DFT results

| Crystal | Symmetry | Case | Functional | Remark | Result |
|---|---|---|---|---|---|
| Ag3Ca3AsP2 | P3 | - | PET-OMat-S (machine-learned potential) | - | volume per atom 21 Å³ per atom |
| Na6S5O | P3 | - | PBEsol | - | calculated bandgap energy 0.9 eV |
| B2 MoTa | - | - | PBEsol | - | DOS within ~0.2 eV of EF 0.603 states/eV per atom; average Fermi velocity 7.910 10⁵ m/s |
| CoIr | R-3m | - | TPSS | - | magnetic moment per atom 0.8 Bohr magnetons per atom |
| Cd2SeTe | P3m1 | -1.5% biaxial strain parallel to (0001) | bond-order (force field) | without LO-TO splitting | top zone-centre optical mode 219 cm-1 |
| NiCo6Fe7 | P2/m | +0.5% biaxial strain parallel to (001) | PBE | - | DOS within ~0.4 eV of EF 0.807 states/eV per atom; spin polarization near the Fermi level -62.54 %; largest local spin magnetic moment μ_spin 2.825 μB; strain energy 0.482 meV per atom; mean biaxial stress (tension positive) 1.389 GPa |
| VTiO4 | - | atomically thin sheet | PBEsol | - | lattice parameter along the a axis 2.906 Å; cell length b 5.072 Å; mean nearest-neighbour (NN) spacing 1.933 Å; thickness excluding van der Waals radii 1.941 Å; minimum distance from Ti to its nearest neighbors 1.947 Å; maximum first-shell Ti–neighbour separation r_max 1.970 Å |
| Pt6SiGe2 | P-6 | - | PBE | - | volume per atom 16 Å³ per atom |